Calculated properties

At the ωB97M-V//r²SCAN+rVV10 level, the reaction O-H* + TaCl5 → O-TaCl4* + HCl (first ligand exchange) on hydroxylated m-ZrO2(-111) with 4.5 bridging OH groups per nm² (1.33 nm² cell) (remark: not checked against measurements; a more strongly bound state lies off this path) shows an adsorption energy prior to reaction, negative for binding of -2.81 eV.

According to HISS + one-dimensional multiphonon theory with HSE06 coupling, Ga on Si's site next to Ga on Si's site in diamond cubic Si (Fd-3m) (net spin 1 μB at charge -1 and 0 μB at charge -2) (remark: the pair isn't bound at some charges; other routes probably dominate; such values missed their lab check badly, and real capture can be far faster) has an electron-capture cross section of the -1 charge state at 300 K, direct multiphonon process of 1.5e-19 cm².